DFT results

We ran r2SCAN+U on Li6MnFe3P6O24 [P1, #1] and found that its energy above hull is 20 meV/atom and its density is 3.13 g/cm³.
When AlGaRuCo [F-43m, #216] is calculated with DFT (r2SCAN), the log moment slope with log volume is 6.93 and the hydrostatic bulk modulus is 186 GPa.
We ran DFT (r2SCAN) on Ga4Co2Y3 [C2/m, #12] and found that its mean Bader basin volume (Y) is 16.3 Å³, its mean Bader basin volume (Co) is 17.7 Å³ and its mean Bader basin volume (Ga) is 22.8 Å³.
When Ga4Ir5Ta [P4/mmm, #123] is calculated with DFT (r2SCAN), the calculated band gap with spin-orbit coupling is 0.00 eV.
When Cu3Mn3S8 [R-3m] is calculated with DFT (r2SCAN), the plasma frequency is 1.98 eV, the rms Fermi velocity is 2.82 ×10⁵ m/s, the resistivity times mean free path is 38.2 ×10⁻¹⁶ Ω m², the lowest plasma frequency is 1.94 eV, the highest plasma frequency is 2.05 eV and the resistivity times mean free path along best axis is 35.2 ×10⁻¹⁶ Ω m².
When TlRb2CsCl4 [P2/m, #10] is calculated with r2SCAN+rVV10, the energy above hull is 31 meV/atom, the cohesive energy is 3.25 eV/atom, the density is 3.76 g/cm³ and the formation energy with spin-orbit coupling is -1.976 eV/atom.
We ran r2SCAN+rVV10 on C12H14N2O2 [P-1, #2] and found that its nearest neighbours (H–N) is 1.01 Å, its nearest neighbours (C–H) is 1.08 Å, its nearest neighbours (C–O) is 1.25 Å, its nearest neighbours (C–N) is 1.34 Å and its nearest neighbours (C–C) is 1.36 Å.
When rhodium(III) fluoride [R-3c, #167] is calculated with GW (G0W0 from r2SCAN), the calculated least direct gap is 2.99 eV, the quasiparticle weight at valence top is 0.67, the quasiparticle weight at conduction bottom is 0.69, the calculated band gap with spin-orbit coupling is 2.88 eV and the calculated least direct gap with spin-orbit coupling is 2.95 eV.
We ran DFT (r2SCAN) on Cu2MnSn3S8 [R-3m] and found that its largest spin moment within a sphere is 4.30 μB.
When CrSrNaF6 [P2_1/c, #14] is calculated with r2SCAN+U, the net magnetic moment is 0.33 μB/atom.
When SnNbTa14 [Cmmm, #65] is calculated with DFT (r2SCAN), the states at the Fermi level is 1.12 per eV per atom.
We ran DFT (r2SCAN) on GaNb4C2 [R-3m, #166] and found that its electrons per atom (filled shells, Nb 4d) is 4.0, its band centre from the Fermi level (filled shells, Nb 4d) is -3.04 eV, its electrons per atom (filled shells, Ga 4s) is 1.1, its band centre from the Fermi level (filled shells, Ga 4s) is -6.69 eV, its electrons per atom (filled shells, Ga 4p) is 2.1 and its band centre from the Fermi level (filled shells, Ga 4p) is -3.13 eV.
When IrBrCl6 [C2/c, #15] is calculated with r2SCAN+rVV10, the distance to the next valence band of its spin is 0.00 eV.
We ran r2SCAN+U on chromic phosphate [Pnma, #62] and found that its electron mass (along b) is 2.5 m_e, its electron mass (along c) is 4.3 m_e and its electron mass (along a) is 33 m_e.
We ran r2SCAN+rVV10 on C16H32N8O4PtS4 [P-1, #2] and found that its cohesive energy with spin-orbit coupling is 4.34 eV/atom.
When Rh2LaSbAs [P4/nmm, #129] is calculated with DFT (r2SCAN), the bulk modulus is 130 GPa.
We ran DFT (r2SCAN) on Al5Pt2Y [Immm, #71] and found that its permittivity at 633 nm (ε1) is -0.48 and its permittivity at 633 nm (ε2) is 25.
We ran DFT (r2SCAN) on In9Ir2Ba [P6/mmm, #191] and found that its formation energy is -0.40 eV/atom.
When AuCu2 [I4/mmm, #139] is calculated with DFT (r2SCAN), the reflectance (450 nm) is 57 %, the reflectance (550 nm) is 68 %, the reflectance (633 nm) is 75 % and the reflectance (650 nm) is 77 %.
We ran r2SCAN+rVV10 on C2H10CeCl3O3 [P-1, #2] and found that its shear modulus is 7.5 GPa, its Young's modulus is 19.8 GPa, its Poisson ratio is 0.32, its density is 2.42 g/cm³, its hydrostatic bulk modulus is 16.5 GPa and its universal anisotropy index is 4.0.
We ran r2SCAN+U on NaFe3S2O14H6 [C2, #5] and found that its elastic constant (C11) is 79.7 GPa, its elastic constant (C12) is 33.0 GPa, its elastic constant (C13) is 33.2 GPa, its elastic constant (C22) is 146 GPa, its elastic constant (C23) is 42.5 GPa and its elastic constant (C33) is 134 GPa.
We ran DFT (r2SCAN) on V3Ti3Sb2 [R32, #155] and found that its largest spin moment within a sphere is 1.13 μB.
We ran r2SCAN shifted to the HSE06 gap on CdLiNa2Cl5 [Cmc2_1, #36] and found that its refractive index at long wavelengths is 1.69, its electronic permittivity is 2.84, its refractive index at 589 nm is 1.71, its birefringence at long wavelengths is 0.016, its birefringence at 589 nm is 0.017 and its Abbe number is 41.
We ran DFT (r2SCAN) on KEu2CuS6 [Fddd] and found that its formation energy is -1.31 eV/atom.